First-principles data

* Nd₃Bi₇ (Immm, no. 71): r2SCAN+rVV10 ΔEf -0.71 eV/atom
* NaEuCr2O8 (I-4): r2SCAN energy above hull (E_hull) 21 meV per atom, cohesive energy of the solid 4.97 eV/atom, density ρ 4.57 g/cm3
* La₂RuZn₄ (P4/nmm, no. 129): r2SCAN (remark: metallic, and in good metals electrons carry most of the heat) K/G 2.18, longitudinal sound velocity 4.23 km/s, shear sound velocity 2.25 km/s, average speed of sound 2.52 km/s, Debye temp. 277 K, theoretical minimum κL 0.66 W m⁻¹ K⁻¹
* LiMgHf₂Rh₄ (R-3m, no. 166): r2SCAN color coordinate L* 72, CIE a* 17, CIE 1976 b* coordinate -1, CIELAB chroma C* 17